Computed values

1. InAl5N3P3 [P1]: PBEsol volume 15.5 Å^3/atom
2. Hf₂RuNi [P4/mmm], (110) surface plane, 6.7 Å slab: WC (remark: doubtful: it includes the strain energy of another functional's geometry) E_surf 2.19 J/m²